Calculations on TaNi4Ag (F-43m) with DFT-r2SCAN yield a colour CIELAB (L*) of 79, a colour CIELAB (a*) of 7, a colour CIELAB (b*) of 0.00 and a colour CIELAB (C*) of 7.